We ran MEAM (force field) on A15 V3Pt (+3% axial strain in the [001] direction) and found that its strain energy is 7.641 meV atom⁻¹ and its uniaxial stress (tension positive) is 5.718 GPa.
We ran LDA on VTiCN in R3m (-0.5% uniaxial strain along [0001]) and found that its mean strain normal to the load axis is 0.125 %.
We ran GGA-PBE on Zr5CuPb3 in P63/mcm and found that its a-axis lattice constant is 8.784 Å, its c is 5.956 Å, its calculated density is 9.524 g/cc, its avg. NN distance rNN is 2.866 Å, its minimum first-shell distance around Pb is 2.998 Å and its longest Pb–X distance (X = first-shell neighbor) is 3.710 Å.
We ran RPBE on CdMnTe2 in I-42d and found that its magnetic moment per atom is 0.00 Bohr magnetons per atom.
We ran TPSS on ordered Ta0.5Nb0.5C in P4/mmm (-0.75% axial strain in the [110] direction) and found that its density of electronic states g(E) within roughly 0.2 eV on either side of the Fermi level is 0.331 states/eV per atom, its average electron speed at the Fermi level is 8.693 10⁵ m/s, its strain energy is 1.151 meV atom⁻¹ and its uniaxial stress (tension positive) is -4.528 GPa.
We ran PBE+U on K2MnF5 in C2/m and found that its formation energy is -2.98 eV/atom.
When Cr3Pd5Cu4 in Pmmn is calculated with GGA-PBE, the magnetic moment per atom is 0.00 Bohr magnetons per atom.
We ran GGA-PBEsol on ordered In0.5Ga0.5Se in P4/mmm and found that its lowest ω_opt(Γ) (< 0 if imaginary) is 45.64 1/cm.
We ran GGA-PBEsol on InGaSiO4 in C2/m and found that its density of electronic states g(E) within roughly 0.4 eV on either side of the Fermi level is 0.154 states/eV per atom.
When TiGe2O6 in C2 is calculated with r²SCAN (remark: doubtful), the mh* (harmonic average over directions) is 3.951 m_e.
When SrZrO2Se in P4/mmm is calculated with GGA-PBEsol, the bulk modulus is 109 GPa.
We ran GGA-PBEsol on RuSe2 in Pnnm (lattice fixed to that of FeSe2) (remark: without LO-TO splitting) and found that its ω_max(Γ) is 356 1/cm.
When Ga2AlP3 in I-4m2 is calculated with r²SCAN, the calculated VBM–CBM gap is 1.92 eV.
When K2CuAs in Cmcm (at 1.5 GPa) is calculated with GGA-PBE, the mh* (harmonic average over directions) is 1.915 m_e.
We ran rev-vdW-DF2 on Ge2Bi2O5 in P-3m1 and found that its mean atomic volume is 15.4 Å^3/atom.
We ran GGA-PBE on zincblende GaBi in F-43m ((110) in-plane biaxial strain of -3%, no out-of-plane cell relaxation) and found that its avg. NN distance rNN is 2.733 Å, its minimum first-shell distance around Bi is 2.733 Å and its longest Bi–X distance (X = first-shell neighbor) is 2.745 Å.